When ordered GaSe0.875S0.125 (Cm, No. 8) is calculated with DFT (LDA) (remark: doubtful: it includes the strain energy of another functional's geometry), the formation energy per atom is -0.56 eV atom⁻¹.

We ran DFT (LDA) on W3NbSe4Te4 (Pm, No. 6) (remark: doubtful: it includes the strain energy of another functional's geometry) and found that its formation energy per atom is -0.41 eV atom⁻¹.

We ran DFT-r2SCAN on Pb2SnZrO6 (Fm-3m) and found that its formation energy per atom is -2.13 eV atom⁻¹.

When Hg3Sb (Pmmm, No. 47) is calculated with DFT-PBEsol, the formation energy per atom is 0.09 eV atom⁻¹.

When Co2CaS4 (Fd-3m, No. 227) is calculated with DFT-PBEsol, the formation energy per atom is -0.77 eV atom⁻¹.

We ran DFT-PBE on MoNi (P4/mmm) and found that its formation energy per atom is 0.09 eV atom⁻¹.

When Sn5Cd3Se8 (Fmm2, No. 42) is calculated with vdW-DF-C09, the formation energy per atom is -0.31 eV atom⁻¹.

We ran DFT-PBE on ordered Mg0.5Zn0.5S0.5Se0.5 (Pmm2, No. 25) and found that its formation energy per atom is -1.03 eV atom⁻¹.

We ran DFT-PBEsol on ordered CsPbCl2.5Br0.5 (Cmmm, No. 65) and found that its formation energy per atom is -1.53 eV atom⁻¹.

We ran DFT-PBE on Al5Rh4Co (P4/m, No. 83) (remark: doubtful: it includes the strain energy of another functional's geometry) and found that its formation energy per atom is -0.96 eV atom⁻¹.

We ran LAK on ordered Cd0.625Zn0.375S0.875Se0.125 (R3m, No. 160) (remark: doubtful: it includes the strain energy of another functional's geometry) and found that its formation energy per atom is -0.96 eV atom⁻¹.

We ran DFT-PBE on InGaO3 (Cm, No. 8) and found that its formation energy per atom is -1.59 eV atom⁻¹.

When H12CuGeN2O6 (P-1, No. 2) is calculated with SevenNet-0+D3(BJ) (machine-learned potential) (remark: doubtful: it relaxed to a cell whose proportions differ from the given one's by over 8%), the formation energy per atom is -0.94 eV atom⁻¹.

When Pb3HfTi2O9 (Cmmm) is calculated with revPBE, the formation energy per atom is -2.30 eV atom⁻¹.

We ran AM05 on Li6CSe (R-3m, No. 166) and found that its formation energy per atom is -0.17 eV atom⁻¹.

We ran DFT-PBE on MnW2C2 (P4/mbm, No. 127) and found that its formation energy per atom is 0.34 eV atom⁻¹.